Simulation summary

* a-InGaZnO4 cooled at a rate of 270 × 10¹² K/s, O atom (bonded to 2 In and 2 Ga; 2.66 Å from the defect) at an O vacancy holding one H (charge +1; as H on metal; the missing O was bonded to 2 In and 2 Ga; nearest metals Ga at 1.8 Å, In at 2.1 Å, Ga at 2.3 Å, In at 2.5 Å and In at 3.6 Å): LAK on r2SCAN geometries (remark: such values missed their lab check; a learned potential made the glass) C_Q (e²qQ/h) of ¹⁷O 3.97 MHz